Simulation summary

Mg$_{2}$Rh$_{2}$O$_{5}$ (Pbam) by r²SCAN => ΔH$_{f}$ -1.78 eV per atom
ordered BiTe$_{0.5}$Se$_{2.5}$ (I4/mmm) by r²SCAN+rVV10 => ρ 6.51 g cm⁻³, energy above the convex hull of competing phases 304 meV/atom, E$_{coh}$ 2.61 eV per atom, DOS(E$_{F}$) 0.50 per eV per atom
Fe$_{3}$CoRuAl$_{5}$ (Pm) by r²SCAN => volume per atom 12.6 Å³/atom
NiAs$_{2}$S$_{4}$ (Pbam) by r²SCAN+rVV10 => ρ 3.66 g cm⁻³, energy above the convex hull of competing phases 66 meV/atom, E$_{coh}$ 3.56 eV per atom
Fe$_{4}$PS$_{3}$ (P4mm) by r²SCAN => volume per atom 19.3 Å³/atom
Mn2TaSi (Fm-3m), double counting: fixed, bands: r2scan, kelvin: 600 by r²SCAN+DMFT at 600 K with a fixed double counting => DMFT magnetic-ion character of the band-edge states (lesser of the two edge values, 0 if there is no gap or a broad band defines it) 0.00 %
Co2Mn5S8 (Cm) by r²SCAN => bulk modulus B 43 GPa
Ni$_{3}$NbO$_{6}$ (P$\bar{1}$) by r²SCAN+U => volume per atom 10.3 Å³/atom
Cu$_{2}$Ni$_{3}$O$_{5}$ (C2/m) by r²SCAN+U => volume per atom 9.4 Å³/atom
(311) Sc$_{2}$FeRh surface (Fm$\bar{3}$m) by r²SCAN => electron work function 3.20 eV
MgAl$_{2}$Se$_{4}$ (Fd$\bar{3}$m) by r²SCAN+rVV10 => volume per atom 22.0 Å³/atom
BaAuGaO4 (P2/c) by r²SCAN => theoretical energy gap 1.78 eV
Y$_{4}$GaN$_{5}$ (Pmn2$_{1}$) by r²SCAN => ΔH$_{f}$ -1.64 eV per atom
Y$_{2}$SbO$_{5}$ (P1) by r²SCAN+rVV10 => theoretical energy gap 1.73 eV
LiAgAl2Te4 (Pm) by r²SCAN+rVV10 => ΔH$_{f}$ -0.50 eV per atom
Li2FeSnO4 (I-4m2) by r²SCAN+U => theoretical energy gap 0.95 eV
Ti3Nb2Mn5 (P4/mmm) by r²SCAN => largest atom-resolved magnetic moment 2.30 Bohr magnetons, saturation magnetization 0.20 T, abs(P(E$_{F}$)) 54 %
Zn$_{2}$Ru$_{2}$O$_{5}$ (Pmn2$_{1}$) by r²SCAN => ρ 6.77 g cm⁻³, energy above the convex hull of competing phases 72 meV/atom, E$_{coh}$ 4.56 eV per atom, DOS(E$_{F}$) 0.23 per eV per atom
(110) SrBeSi$_{5}$ surface (Cmc2$_{1}$) by r²SCAN => surface formation energy 1.03 J/m2
Cd3Be2O5 (I4/mmm) by r²SCAN => net magnetization 0.00 μB per atom
Ba$_{2}$C$_{3}$ (C2/m) by r²SCAN => ΔH$_{f}$ -0.10 eV per atom
MgTi3O4 (P-1) by r²SCAN+U => volume per atom 10.7 Å³/atom
BiTeF (P3m1) by r²SCAN => volume per atom 25.9 Å³/atom
CeReCl$_{7}$ (P4$_{2}$/mmc) by HSE => net magnetization 0.00 μB per atom